DFT results

FeZn$_{6}$ (space group Fm-3m), nickel at the iron position, 1 in 4
functional: GGA-PBEsol
lattice constant a: 7.339 Å
mean distance from the doped site to its 12 nearest neighbours: 2.606 Å
change in volume per atom: 0.289 %

Zr2Co3Al (space group P63/mmc), Pt substituting for Co, 16.7% Pt
functional: r²SCAN
remark: doubtful: the average over energy may be far from the value at the Fermi level itself, and can even change the other way
density of states within about 0.4 eV of the Fermi level: 0.844 states/eV per atom